First-principles data

rhombohedral PtS2 in R-3m, Pt self-interstitial; r2SCAN+rVV10 with HSE06 band edges; number of unpaired electrons in the +1 charge state 1; number of unpaired electrons in the 0 charge state 0.00; number of unpaired electrons in the -1 charge state 1; number of unpaired electrons in the -2 charge state 0.00
hexagonal Dy3CuGeSe7 in P63, Ge vacancy; r2SCAN with HSE06 band edges (remark: further charges may be stable); number of unpaired electrons in the +2 charge state 0.00; number of unpaired electrons in the +1 charge state 1; number of unpaired electrons in the -2 charge state 0.00; number of unpaired electrons in the -4 charge state 0.00
orthorhombic Sr2Bi2O7 in Imma, Sr vacancy, site 4c at 0.25 0.25 0.25; r2SCAN with HSE06 band edges; number of unpaired electrons in the +3 charge state 1; number of unpaired electrons in the +2 charge state 2; number of unpaired electrons in the +1 charge state 1; number of unpaired electrons in the 0 charge state 0.00; number of unpaired electrons in the -2 charge state 0.00
CdZn3S4 in P-43m, Cd vacancy; r2SCAN with HSE06 band edges (remark: further charges may be stable); number of unpaired electrons in the +3 charge state 1; number of unpaired electrons in the +2 charge state 0.00; number of unpaired electrons in the 0 charge state 0.00; number of unpaired electrons in the -1 charge state 1; number of unpaired electrons in the -2 charge state 0.00
monoclinic MgZn3O4 in Cm, N at the O position, site 2a at 0.31 0 0.3; r2SCAN with HSE06 band edges; number of unpaired electrons in the +1 charge state 2; number of unpaired electrons in the 0 charge state 1; number of unpaired electrons in the -1 charge state 0.00
monoclinic Hf3O3N2 in Cm, Mn at the Hf position, site 2a at 0.73 0 0.88; r2SCAN with HSE06 band edges; number of unpaired electrons in the +3 charge state 0.00; number of unpaired electrons in the +2 charge state 1; number of unpaired electrons in the +1 charge state 2; number of unpaired electrons in the 0 charge state 3; number of unpaired electrons in the -1 charge state 4; number of unpaired electrons in the -2 charge state 5
tetragonal KBH4, Ca at the K position; r2SCAN with HSE06 band edges (remark: further charges may be stable); number of unpaired electrons in the +1 charge state 0.00; number of unpaired electrons in the 0 charge state 1
rhombohedral YOF in R-3m, Ru in an interstitial position; r2SCAN with HSE06 band edges; number of unpaired electrons in the -2 charge state 0.00
monoclinic Rb2SrThS4 in P2/m, Li at the Sr position; r2SCAN+rVV10 with HSE06 band edges; number of unpaired electrons in the +3 charge state 0.00; number of unpaired electrons in the +1 charge state 0.00; number of unpaired electrons in the 0 charge state 1; number of unpaired electrons in the -1 charge state 0.00
monoclinic Sr2NbN3 in C2/c, C at the N position, site 4e at 0 0.59 0.25; r2SCAN with HSE06 band edges; number of unpaired electrons in the +2 charge state 1; number of unpaired electrons in the +1 charge state 0.00; number of unpaired electrons in the -1 charge state 0.00
trigonal AlGeO3 in P-31m, Al vacancy; r2SCAN with HSE06 band edges; number of unpaired electrons in the -2 charge state 1; number of unpaired electrons in the -3 charge state 0.00
inverse spinel Mg2SnO4 in Imma, O self-interstitial; r2SCAN with HSE06 band edges (remark: further charges may be stable); number of unpaired electrons in the +1 charge state 1; number of unpaired electrons in the 0 charge state 0.00; number of unpaired electrons in the -1 charge state 1; number of unpaired electrons in the -2 charge state 0.00
orthorhombic SrAl2Se4 in Cccm, La at the Sr position; r2SCAN+rVV10 with HSE06 band edges (remark: further charges may be stable); number of unpaired electrons in the +1 charge state 0.00; number of unpaired electrons in the 0 charge state 1
Sr2ScTaO6 in P21/c, Ti on Ta's site; r2SCAN with HSE06 band edges (remark: further charges may be stable); number of unpaired electrons in the +1 charge state 0.00; number of unpaired electrons in the 0 charge state 1; number of unpaired electrons in the -1 charge state 0.00; number of unpaired electrons in the -2 charge state 1
SrZr(PO4)2 in P-1, Mn on Zr's site; r2SCAN with HSE06 band edges (remark: further charges may be stable); number of unpaired electrons in the 0 charge state 3; number of unpaired electrons in the -1 charge state 4; number of unpaired electrons in the -2 charge state 5
2H-AgCoO2, Ag vacancy; r2SCAN with HSE06 band edges; number of unpaired electrons in the 0 charge state 1; number of unpaired electrons in the -1 charge state 0.00
orthorhombic BaZnF4 in Cmc21, Li at the Zn position; r2SCAN with HSE06 band edges (remark: further charges may be stable); number of unpaired electrons in the 0 charge state 1; number of unpaired electrons in the -1 charge state 0.00
monoclinic Ba2CaAl2As4 in C2/m, Cr at the Al position; r2SCAN+rVV10 with HSE06 band edges; number of unpaired electrons in the +1 charge state 2; number of unpaired electrons in the 0 charge state 3; number of unpaired electrons in the -1 charge state 4
YBiO4 in P2/c, N on O's site, site 4g at 0.25 0.45 0.98; r2SCAN with HSE06 band edges (remark: further charges may be stable); number of unpaired electrons in the +3 charge state 0.00; number of unpaired electrons in the +2 charge state 1; number of unpaired electrons in the +1 charge state 0.00; number of unpaired electrons in the -1 charge state 0.00
tetragonal Ta9VO25 in I-4, antisite Ta on the vanadium sublattice; r2SCAN with HSE06 band edges; number of unpaired electrons in the +3 charge state 1; number of unpaired electrons in the +2 charge state 0.00; number of unpaired electrons in the 0 charge state 0.00
triclinic MgMo3S4 in P-1, S vacancy, site 2i at 0.4 0.21 0.14; r2SCAN with HSE06 band edges; number of unpaired electrons in the 0 charge state 0.00; number of unpaired electrons in the -1 charge state 1
LiMg2RuH7 in P63/mmc, interstitial Mg; r2SCAN with HSE06 band edges (remark: further charges may be stable); number of unpaired electrons in the +2 charge state 0.00; number of unpaired electrons in the +1 charge state 1; number of unpaired electrons in the 0 charge state 0.00
orthorhombic Sr2GeO4 in Fddd, C at the O position; r2SCAN with HSE06 band edges (remark: further charges may be stable); number of unpaired electrons in the -2 charge state 0.00
Al2CS in I-42d, C on Al's site; r2SCAN with HSE06 band edges (remark: further charges may be stable); number of unpaired electrons in the +1 charge state 0.00; number of unpaired electrons in the 0 charge state 1